formula & symmetry & system & functional & remark & result \\
\hline
Sn3GeS4 & Cm & - & PBEsol & doubtful: it includes the strain energy of another functional's geometry & energy of formation -0.41 eV/atom \\
vacancy-ordered double perovskite Cs2TeCl6 & - & uniaxial [110] strain of -2.4% & PBE & doubtful & hole mass (harmonic mean over directions) 2.507 m_e \\
ZrWC2 & Pmm2 & - & LDA & - & volume 11.5 Å³/atom \\
ZrSnTe4 & - & sheet & PBE & - & work function 5.28 eV \\
rock-salt SrTe & - & (001) in-plane biaxial strain of -1.6% & MACE-MPA-0 (machine-learned potential) & without LO-TO splitting & top optical phonon 123 cm-1 \\
CoSe & P63/mmc & with the lattice vectors of TiSe & PET-OMat-S (machine-learned potential) & - & lowest optical phonon at the zone centre (negative if imaginary) -121.9 cm⁻¹ \\
SnAl2HfO6 & P4/mmm & - & HSE06@PBE & - & calculated band gap 2.80 eV \\
FeNiB2 & Pmn21 & - & PBEsol & - & energy of formation -0.41 eV/atom \\
Hf2ZrTiO8 & I-4 & -1.2% biaxial strain in the (100) plane & r2SCAN+D3(BJ) & doubtful & mean electron mass 2.85 m_e \\
CuCrAsBr & R3m & - & PBE & - & energy of formation -0.01 eV/atom \\
B11 TiCu & - & uniaxial [001] strain of -3% & PET-OMAD-S (machine-learned potential) & - & energy relative to the unstrained cell 5.778 meV/atom; uniaxial stress, positive in tension -4.642 GPa \\
PbZnSSe & P3m1 & - & PBEsol & - & mean electron mass 0.40 m_e \\